- hcp Ru(0001) (bottom) / IrAl(110) in the CsCl structure (top), listed bottom to top, 10:5 surface-cell match, strain ≤ 2.4%, close-packed rows parallel: r²SCAN (remark: this method missed its lab check; an idealized interface) Wa for IrAl over Ru 4.17 J/m2
- Cu(111) (A1)/RuAl(110) (CsCl prototype) heterojunction, bottom-to-top order, 12:5 surface-cell match, maximum strain 1.9%, 5° twist between close-packed rows of successive crystals: RPBE (remark: the same calculation in r2SCAN missed its lab check; an idealized interface) Wa for RuAl over Cu 2.57 J/m2
- the fcc Rh(111) / Si-terminated fluorite CoSi2(111) junction, listed from the bottom up, matched at 13:7 surface cells, strained by up to 1.3%, each crystal's close-packed rows turned from the last one's by 5°: r²SCAN (remark: this method missed its lab check; an idealized interface; it has moments that may be an artifact) Wa for CoSi2 over Rh 4.02 J/m2
- bcc Mo(110) / L12 Al3Li(111) junction, listed bottom to top, 12:3 surface-cell match, strain ≤ 2.5%, close-packed rows parallel: PBEsol (remark: the same calculation in r2SCAN missed its lab check; an idealized interface) Wa for Al3Li over Mo 3.75 J/m2